Calculated properties

ZrMoGeSi$_{3}$ in Amm2, #38 / LDA / average DOS within approximately ±0.2 eV of the Fermi level 0.387 states/eV per atom
ReSn2Ti2Se10, two-dimensional crystal / revPBE / average DOS within approximately ±0.2 eV of the Fermi level 0.532 states/eV per atom / maximum site-projected spin moment 0.002 μ_B
SmRuSi in P4/nmm, #129 / LDA (VWN) / average DOS within approximately ±0.2 eV of the Fermi level 4.420 states/eV per atom / spin polarisation of the electronic states near the Fermi level 91.19 % / maximum site-projected spin moment 5.636 μ_B
Ga$_{5}$NAs$_{4}$ in R3m, #160 / LAK / average DOS within approximately ±0.2 eV of the Fermi level 0.058 states/eV per atom